Within rev-vdW-DF2, a ScAl₃(111) slab (Pm3̄m) (remark: not checked against measurements) is found to have a surface energy of 1.38 J/m².
Within one-shot HSE06 on r2SCAN+rVV10 orbitals and geometries, a vacuum-separated HfO₂ (100) slab containing 6 cation layers and constructed from the monoclinic structure (space group P21/c) (-3% equibiaxial strain, adsorbate-free) (remark: not checked against measurements) is found to have a surface energy (mean of both faces, relative to the equally strained crystal) of 1.91 J/m², an energy relative to the bulk monoclinic (P21/c) phase without strain of 597.6 meV per cation and an energy of the equally strained crystal that it was cut from relative to the bulk monoclinic (P21/c) phase without strain of 88.4 meV per cation.